GGA-PBE predicts that neutral Bi_{Co} in half-Heusler BiCoZr (24-atom supercell, elemental reference states) (remark: doubtful) has a defect formation energy of 6.71 eV.

DFT-LDA predicts that neutral V_{Sn} in hafnium tin oxide HfSnO4 (space group No. 65) (biaxial ε_∥ = +1.6% on (100) ≡ {110}_tet, 24 atoms/cell, μ_i from the pure elements) (remark: doubtful: it includes the strain energy of another functional's geometry) has a defect formation energy of 12.29 eV.

SevenNet-0 (machine-learned potential) gives neutral V_{O} (site 4 of 5) in TiSc2SiO7 (space group No. 8) (33-atom supercell, elemental reference states) a defect formation energy of 6.57 eV.

GGA-PBE predicts that a neutral Y-on-La antisite in LaYAl2O6 (space group Imm2) (60-atom cell, from the pure elements) has a defect formation energy of -0.03 eV.